Calculated properties

crystal; case; theory; remark; ΔE_b (positive if bound) vs. free H and F atoms, charge +2 in both initial and final states [eV]; passivation energy relative to free H and F atoms (positive for binding), E_F at the valence-band top of a-Al2O3 [eV]; binding energy w.r.t. gas-phase H and F atoms, one of each (positive when bound), mid-gap Fermi level of a-Al2O3 [eV]
an O vacancy with added H and F near the interface of amorphous Al2O3 on amorphous SiO2; 0.6 Å into the amorphous Al2O3 from interface 1; HISS; "one site in one model; a lower structure may be missing; includes a wider rearrangement of the stack; not checked against measurements"; 8.78; 8.78; 8.78